Simulation summary

The (0001) facet of Te-I (film thickness 17.9 Å) was studied in PBE+D3(BJ) (remark: doubtful), where its surface energy equals 0.53 J/m².

Experiment gives ZrC (Fm-3m) a mean surface energy of 0.9 J/m². Within PBE, the (110) facet of rock-salt ZrC (film thickness 9.9 Å) (remark: doubtful: it includes the strain energy of another functional's geometry) is found to have a surface energy of 3.26 J/m².

The (010) facet of HfZrTiN3 (space group Imm2) (film thickness 9.0 Å) was studied in PBE, where its surface energy equals 1.36 J/m².

The (010) facet of ordered Ge0.5Si0.5O2 (space group Cmmm) (film thickness 9.2 Å) was studied in r2SCAN, where its surface energy equals 1.36 J/m².

Within PBEsol, the (0001) facet of CdIn3 (space group P63/mmc) (film thickness 13.5 Å) is found to have a surface energy of 0.44 J/m².

The (100) surface of V2RuCoSi2 (space group Pmn21) (3.7 Å film) was studied in r2SCAN (remark: doubtful: it includes the strain energy of another functional's geometry), where its surface energy equals 2.52 J/m².

Experiment gives Ti (P63/mmc) a mean surface energy of 1.7 J/m². The (0001) facet of hexagonal close-packed Ti (film thickness 4.6 Å) was studied in PET-MAD-S 1.6 (machine-learned potential), where its surface energy equals 2.15 J/m².

Within PBE, the (100) facet of ε-Ag3Sn (space group Pmmn) (film thickness 9.8 Å) is found to have a surface energy of 0.55 J/m².